First-principles data

Si-N bond breaking by H2O (H₃PO₄-assisted, aqueous, Si3N4 cluster model Si(NH₂)₂(OH)-N(SiH₃)₂), 3 further explicit waters, etchant at 1 mol/L, an alternative to the lowest path found, associative path
functional: LC-ωPBE-D3(BJ)/SMD//B3LYP-D4
remark: this method missed its lab check; ωB97M-V's Si-N barriers are far below those from measured etch rates
ΔG‡(25 °C, largest rise from reactants or any earlier minimum): 85.8 kJ/mol

Si–O bond cleavage in SiF₃-OSiH₃ (SiO₂ cluster model) by OH⁻ and N(CH₃)₄⁺ in aqueous solution, 3 further explicit waters, etchant at 1 mol/L, its parts already together, an alternative to the lowest path found, associative path
functional: PBE0-D3(BJ)/SMD//B3LYP-D4
remark: this method missed its lab check; rough, as a constrained structure stands in for a saddle
ΔG‡(25 °C, largest rise from reactants or any earlier minimum): 67.6 kJ/mol

cleavage of the B–O bond in the [B(OH)₃-OH]⁻ anion by aqueous HF, 3 further explicit waters, etchant at 1 mol/L, dissociative path
functional: ωB97M-V/SMD//B3LYP-D4
remark: this method missed its lab check
ΔG‡(25 °C, largest rise from reactants or any earlier minimum): 25.4 kJ/mol
lg(k/s⁻¹) per bond from Eyring theory at 25 °C and c(etchant) = 1 mol/L: 8.3

the aqueous cleavage of the Si-N bond of Si(OH)3-NH2 (a cluster model of silicon nitride) by acid hydrolysis with H3O⁺, 6 further explicit waters, etchant at 1 mol/L, an alternative to the lowest path found, associative path
functional: PBE0-D3(BJ)/SMD//B3LYP-D4
remark: this method missed its lab check; ωB97M-V's Si-N barriers are far below those from measured etch rates
ΔG‡(25 °C, largest rise from reactants or any earlier minimum): 35.7 kJ/mol

Si–O bond cleavage in Si(OSiH₃)₂(OH)-OSiH₃ (SiO₂ cluster model) by HF₂⁻ and NH₄⁺ in aqueous solution, 3 further explicit waters, etchant at 1 mol/L, its parts already together, associative path
functional: ωB97M-V/C-PCM//B3LYP-D4
remark: this method missed its lab check
ΔG‡(25 °C, largest rise from reactants or any earlier minimum): 59.6 kJ/mol
log10 of the Eyring rate constant per bond (s⁻¹) at 25 °C and 1 M preassociated etchant: 2.4

Si-O bond breaking by H₂F₃⁻(aq) in SiO₂ modeled as a Si(OSiH₃)F₂-OSiH₃ cluster, 3 further explicit waters, etchant at 1 mol/L, an alternative to the lowest path found, associative path
functional: ωB97M-V/SMD//B3LYP-D4
remark: this method missed its lab check
ΔG‡(25 °C, largest rise from reactants or any earlier minimum): 32.3 kJ/mol

H₂SO₄-assisted hydrolysis of the Si–O bond in Si(CH₃)(OH)₂-OSiH₃ (a low-k organosilicate cluster model) in aqueous solution, 3 further explicit waters, etchant at 1 mol/L, its parts already together, associative path
functional: r2SCAN-D4/SMD//B3LYP-D4
remark: this method missed its lab check
ΔG‡(25 °C, largest rise from reactants or any earlier minimum): 74.3 kJ/mol
log10 of the Eyring rate constant per bond (s⁻¹) at 25 °C and 1 M preassociated etchant: -0.2

reaction of H₃PO₄ with Sc(OH)F(H₂O)–OSc(OH)₂(H₂O) (model compound for Sc₂O₃) that cleaves the Sc–O linkage in aqueous solution, 3 further explicit waters, etchant at 1 mol/L, a path on which the metal first binds the new group
functional: PBE0-D3(BJ)/SMD//B3LYP-D4
remark: this method missed its lab check; rough, as its top isn't a saddle; the metal has fewer neighbors than in many solids, so may react far more easily than its film; the metal may hold too few waters; ωB97M-V's barriers on metals are below measured ones; forms with a further bridge, which can be much lower, were left out
ΔG‡(25 °C, largest rise from reactants or any earlier minimum): 23.5 kJ/mol
lg(k/s⁻¹) per bond from Eyring theory at 25 °C and c(etchant) = 1 mol/L: 8.7